compound  symmetry  system  theory  calculated energy band gap [eV]  observed
CsHBr2  I4/mcm  on the lattice of TlHBr2  DD-RSH-CAM  7.66  -
CaZrN2  I41/amd  -  HSE12s  1.06  -
Ni4Pt  I4/m, no. 87  ε_biax = +2.4% in the (001) plane  PBEsol+SOC  0.00  -
Na3Ba3Sb2Bi  P-62m, no. 189  -  HSE06 hybrid DFT  1.26  -
BaSrGe4O6  Amm2  -  TASK  2.01  -
Sn2LaKO6  P4/mmm, no. 123  -1.2% strain applied along the [100] axis  DFT (PBEsol)  1.53  -
Fe2NbSr3S9  P-3m1, no. 164  -  optB86b-vdW  0.00  -
Pb3O4 (trilead tetraoxide)  Pbam, no. 55  ε_biax = -0.5% in the (001) plane  HSE06 hybrid DFT  2.02  unstrained Pb3O4 (red lead, P42/mbc): band gap 2.14 eV
ReWS4  P-3m1, no. 164  -  HSEsol  0.00  -
Cs2Na2HfS4  C222  -  PBE0  4.65  -
SnHgAgCuTe4  I-4, no. 82  -  HSE06 hybrid DFT  0.27  -
Ga2ZnCu2S5  Cm, no. 8  -  HSE06 hybrid DFT  1.72  -